Calculated properties

## zinc-blende aluminum antimonide, P replacing Al, charge +1, 1 unpaired electron, no free-carrier scattering, 1e20 defects/cm³
PBEsol (partly with r²SCAN force constants) + T-matrix and Boltzmann transport results
remark: the same calculation in r2SCAN missed its lab check on dopants that give free carriers; the defect's scattering is probably a little low; leaves out scattering by the defect's spin or reorientation; from a small supercell, whose images affect the defect strongly
average rate of phonon scattering by defects at 0.5 THz: 0.16 ns⁻¹
average rate of phonon scattering by defects at 1 THz: 3.9 ns⁻¹
average rate of phonon scattering by defects at 1.5 THz: 63 ns⁻¹
average rate of phonon scattering by defects at 2 THz: 35 ns⁻¹
average rate of phonon scattering by defects at 3 THz: 12 ns⁻¹

## cubic calcium fluoride, defect pair of the F self-interstitial and the H interstitial, charge 0, C3v symmetry, local vibrational mode: the 2nd highest of 4, a bend or wag of H across its bond to F, 2-fold degenerate
r2SCAN results
H→D isotope shift of the defect's harmonic vibrational frequency: -329.1 cm⁻¹
ratio of harmonic wavenumbers before and after replacing the H atom in the defect with deuterium: 1.396

## hydroxylated α-Al2O3(0001), with 15.3 bridging OH per nm², reaction O-H* + (O)2SiHCl* → (O)3SiH* + HCl (later ligand exchange; following O-H* + SiHCl3 → O-SiHCl2* + HCl and then O-H* + O-SiHCl2* → (O)2SiHCl* + HCl; the grafted Si is bonded to two O of the surface), 1.37 nm² cell
ωB97M-V//r²SCAN+rVV10 results
remark: not checked against measurements
reaction energy ΔE_r to the isolated products: 0.88 eV

## amorphous 4:1:1 indium-gallium-zinc oxide, H atom (neighbours Ga at 1.78 Å (which has 4 O), In at 1.84 Å (5 O); nearest O at 2.47 and 2.48 Å) at an O vacancy with one H 4.2 Å away (charge -1; as H on metal; the missing O was bonded to 1 In and 2 Ga; the metals nearest to the vacant site are Zn at 1.7 Å, In at 1.8 Å, In at 2.3 Å, In at 2.4 Å and Ga at 3.5 Å)
r2SCAN results
remark: such values missed their lab check, which had only other elements; a learned potential made the glass; metals trap two of the electrons, and in HSE06 such forms are almost never as stable as charge +1
electric quadrupole coupling constant C_Q of the ²H nucleus: 0.071 MHz
asymmetry parameter η of the electric field gradient tensor: 0.16

## single Co adatom on the Ta(110) surface whose outermost layer is one-quarter W
RPBE results
remark: not checked against measurements; functionals disagree on its spin; the added element's arrangement is assumed
minimum activation energy for surface diffusion by hopping: 0.773 eV

## Al3 In1 P4 (space group P-43m), Ge replacing Al, an ordered alloy
DD-RSH-CAM results
remark: a lower state may be missing; this method missed its lab check on levels
zero-phonon line energy E_ZPL for capture of a hole by the defect with charge 0: 2.21 eV
lattice relaxation energy for hole capture by the 0 charge state: 0.22 eV
mean phonon energy ħω for hole capture at q = 0: 41 meV
lower-bound estimate of the Huang–Rhys parameter S for hole trapping in charge state 0: 5.4
crossing-point barrier for nonradiative multiphonon hole capture by the center in charge state 0: 4.53 eV
photoluminescence peak energy for radiative recombination of a valence-band hole with the defect in charge state 0: 1.99 eV

## protolytic elimination of HCl from BCl3 + PH3 to form BCl2PH2 in the gas phase
PW6B95-D3(BJ)//ωB97X-D3(BJ) results
reaction enthalpy ΔH_r (298 K): 59.7 kJ mol⁻¹

## 3C-silicon carbide, defect pair of a missing Si atom and the H interstitial, 3C polytype, charge -1, C3v symmetry
r2SCAN results
hydrogen–carbon bond distance in the defect center: 1.096 Å
net μ_spin: 2 μB